{"formula": "BaBi4O6Br2", "sg": "I4/mmm", "xc": "r²SCAN+D3(BJ)", "remark": "doubtful", "density of states within about 0.4 eV of the Fermi energy [states/eV per atom]": 0.134}
{"formula": "In2Rh", "sg": "I4/mcm, No. 140", "case": "neutral indium antisite on the rhodium site, simulation box of 24 atoms", "xc": "r2SCAN", "density of states within about 0.4 eV of the Fermi energy [states/eV per atom]": 0.460}
{"formula": "In6Te3SeS4", "sg": "P1", "xc": "PBEsol", "density of states within about 0.4 eV of the Fermi energy [states/eV per atom]": 0.232, "E_mix (ref. In3Se2S2 and In3Te2S2, both C2/m) [meV per atom]": 2.543}
{"formula": "C15 V2Ta", "sg": "Fd-3m, No. 227", "case": "antimony-on-tantalum substitution, site fraction 1/8", "xc": "HISS", "density of states within about 0.4 eV of the Fermi energy [states/eV per atom]": 0.735}
{"formula": "HgIn4SeTe2", "sg": "P2/m, No. 10", "xc": "PBEsol", "density of states within about 0.4 eV of the Fermi energy [states/eV per atom]": 0.380}
{"formula": "InCu8", "sg": "I4/mmm, No. 139", "xc": "LDA", "density of states within about 0.4 eV of the Fermi energy [states/eV per atom]": 0.309}
{"formula": "HfZrCSb", "sg": "P-3m1", "xc": "r²SCAN+SOC", "density of states within about 0.4 eV of the Fermi energy [states/eV per atom]": 0.455}
{"formula": "D019 Co3Mo", "case": "copper-on-molybdenum substitution, dopant: Cu, 16.7%", "xc": "optB86b-vdW", "density of states within about 0.4 eV of the Fermi energy [states/eV per atom]": 1.111, "spin polarisation of the electronic states near the Fermi level [%]": -16.03, "M_tot per cell [μB]": 9.588, "maximum atom-resolved spin moment [μB]": 0.784}
{"formula": "PdCa3Ba", "sg": "Pm-3m, No. 221", "xc": "r²SCAN+SOC", "density of states within about 0.4 eV of the Fermi energy [states/eV per atom]": 0.848}
{"formula": "NiPt4RuGe4", "sg": "Amm2, No. 38", "case": "neutral vacancy on the platinum sublattice (site 2 of 2), simulation box of 30 atoms", "xc": "HISS", "density of states within about 0.4 eV of the Fermi energy [states/eV per atom]": 0.328}
{"formula": "Al4Ni2RhIr", "sg": "P4/mmm, No. 123", "xc": "HISS", "density of states within about 0.4 eV of the Fermi energy [states/eV per atom]": 0.252}
{"formula": "VNb2Ta3C6", "sg": "P3m1, No. 156", "case": "titanium-on-tantalum substitution (site 2 of 3), site fraction 1/12", "xc": "r2SCAN", "remark": "doubtful: the cells may differ in a second way, such as a distortion that only some of them made, so their differences needn't come from the stated change", "density of states within about 0.4 eV of the Fermi energy [states/eV per atom]": 0.352}
{"formula": "V4N3", "sg": "I4/mmm, No. 139", "case": "iron-on-vanadium substitution (5-fold site), site fraction 1/20", "xc": "LDA", "density of states within about 0.4 eV of the Fermi energy [states/eV per atom]": 0.678, "spin polarisation of the electronic states near the Fermi level [%]": -0.31, "M_tot per cell [μB]": 3.14, "maximum atom-resolved spin moment [μB]": 2.481}
{"formula": "Heusler Rh2CuSn", "sg": "Fm-3m", "xc": "SG4", "density of states within about 0.4 eV of the Fermi energy [states/eV per atom]": 0.488}
{"formula": "Sn2Ru", "sg": "I4/mcm, No. 140", "case": "palladium-on-ruthenium substitution, site fraction 1/8", "xc": "PBEsol", "density of states within about 0.4 eV of the Fermi energy [states/eV per atom]": 0.581}
{"formula": "Pt3Ba8S", "sg": "R-3m, No. 166", "case": "strontium-on-barium substitution (next to 2 Pt and 1 S), dopant: Sr, 3.12%", "xc": "r2SCAN", "density of states within about 0.4 eV of the Fermi energy [states/eV per atom]": 0.714}